Simulation summary

r²SCAN gives an In atom (bonded to 5 O; to 6 O without the defect; 2.54 Å from the defect) at an O vacancy (charge 0; the missing O was bonded to 2 In and 1 Ga; nearest metals Ga at 1.7 Å, In at 2.0 Å, In at 2.5 Å, Zn at 2.9 Å and In at 3.0 Å) in a-InGaZnO4 obtained at a quenching rate of 270 K ps⁻¹ (remark: not checked against measurements; a learned potential made the glass; with the core hole its sign may differ) an initial-state In 1s core-level shift (CLS) from the mean In binding energy in the defect-free film of 0.47 eV and an initial-state indium 1s core-electron binding energy minus that of the same atom without the defect of 0.31 eV.